Simulation summary

LAK predicts that TaPd₂Au (R3̄m) has a calculated band gap of 0.0 eV.
r2SCAN gives MgZrPt4Ga2 (Amm2) a distance from Zr to its farthest first-shell neighbor of 2.989 angstrom.
LDA predicts that CdWSe₄ (P2/c) (remark: doubtful: it includes the strain energy of another functional's geometry) has a formation energy from the elements of -0.2 eV atom⁻¹.
rev-vdW-DF2 gives Br₃F (Cmc2₁) (at 2 GPa) an electron effective mass m* of 0.42 m0.